α-tin(II) oxide, point defect P<sub>O</sub>, sublattice concentration 1/16; r2SCAN+rVV10; substitution energy: 5.20 eV
CHfNNb [P3m1], point defect H<sub>N</sub>, sublattice concentration 1/9; SevenNet-l3i5 (machine-learned potential); substitution energy: 2.22 eV
TlAlF4 [I4/mcm], Zn substituting for Al, 1 in 4; PBE; substitution energy: 7.09 eV
ordered Si<sub>0.5</sub>Ge<sub>0.25</sub>Sn<sub>0.25</sub> [P3m1], point defect Bi<sub>Ge</sub>, sublattice concentration 1/9; PBEsol; substitution energy: 1.19 eV
ordered AlP<sub>0.5</sub>As<sub>0.5</sub> [R3m], point defect Ge<sub>As</sub>, sublattice concentration 1/7; PBEsol; substitution energy: 1.94 eV
SSiTh [I4/mmm], point defect Cl<sub>S</sub>, sublattice concentration 1/10; PBEsol; substitution energy: 0.54 eV
MgSiO3 [Imm2], B substituting for Si (site 1 of 2), 1 in 6; PBEsol (remark: doubtful: it includes the strain energy of another functional's geometry); substitution energy: 5.15 eV
Ba<sub>3</sub>LiO<sub>9</sub>Ru<sub>2</sub> [P6<sub>3</sub>/mmc], point defect Mo<sub>Ru</sub>, sublattice concentration 1/4; PBE (remark: not the ground state; doubtful); substitution energy: -4.83 eV
ordered Sb<sub>2</sub>Se<sub>1.5</sub>Te<sub>1.5</sub> [P-1], point defect Br<sub>Se</sub> (3-fold site), sublattice concentration 1/9; r2SCAN+rVV10 (remark: doubtful: it includes the strain energy of another functional's geometry); substitution energy: -0.18 eV
WTiSiGe [Pmm2], Nb substituting for W, 1 in 8; r2SCAN; substitution energy: -0.82 eV
ordered Ge<sub>0.875</sub>Si<sub>0.125</sub> [R3], point defect As<sub>Si</sub>, sublattice concentration 1/4; PBEsol; substitution energy: 0.04 eV
ordered CdS<sub>0.2</sub>Te<sub>0.8</sub> [Cm], point defect Sb<sub>Cd</sub> (site 4 of 5), sublattice concentration 1/15; PBEsol (remark: doubtful: it includes the strain energy of another functional's geometry); substitution energy: 2.23 eV
CHf<sub>2</sub>S [R-3m], point defect Br<sub>S</sub>, sublattice concentration 1/7; PET-OMat-S (machine-learned potential); substitution energy: 2.26 eV
C15 ZrMo2 [Fd-3m], W substituting for Zr, 1 in 8; r2SCAN (remark: doubtful: it includes the strain energy of another functional's geometry); substitution energy: 1.80 eV
ordered Hg<sub>0.5</sub>Zn<sub>0.5</sub>Te [R3m], point defect In<sub>Zn</sub>, sublattice concentration 1/7; PBE (remark: doubtful); substitution energy: 0.46 eV
ordered Hf<sub>0.5</sub>Zr<sub>0.5</sub>O<sub>2</sub> [I4<sub>1</sub>/a], point defect Y<sub>Zr</sub>, sublattice concentration 1/4; PBEsol (remark: doubtful); substitution energy: 2.24 eV
3R-molybdenum(IV) selenide, point defect As<sub>Se</sub> (site 2 of 2), sublattice concentration 1/24; rev-vdW-DF2; substitution energy: 1.36 eV
ordered HfSe<sub>0.5</sub>Te<sub>1.5</sub> [P3m1], point defect As<sub>Te</sub> (site 3 of 3), sublattice concentration 1/12; rVV10; substitution energy: 0.76 eV
SiC (carborundum) [P3m1], point defect N<sub>C</sub> (site 4 of 5), sublattice concentration 1/20; r2SCAN (remark: doubtful); substitution energy: -0.02 eV
BiSb3STe5 [R3m], As substituting for Te (site 1 of 5), 1 in 20; LDA (remark: doubtful: it includes the strain energy of another functional's geometry); substitution energy: 0.64 eV
LiLaTi2O6 [Pmm2], Hf substituting for Ti, 1 in 8; SevenNet-0 (machine-learned potential); substitution energy: -0.95 eV
N<sub>3</sub>NbTi<sub>2</sub> [P-3m1], point defect O<sub>N</sub> (next to 6 Ti), sublattice concentration 1/12; MACE-MPA-0 (machine-learned potential); substitution energy: -1.69 eV
ordered Sb<sub>2</sub>Se<sub>0.5</sub>S<sub>0.5</sub>Te<sub>2</sub> [P1], point defect I<sub>Te</sub> (site 1 of 4), sublattice concentration 1/12; RPBE (remark: doubtful: it includes the strain energy of another functional's geometry); substitution energy: 0.17 eV
ordered Ge<sub>0.25</sub>Si<sub>0.75</sub> [R3m], point defect Al<sub>Ge</sub>, sublattice concentration 1/7; PBEsol (remark: doubtful: it includes the strain energy of another functional's geometry); substitution energy: 0.93 eV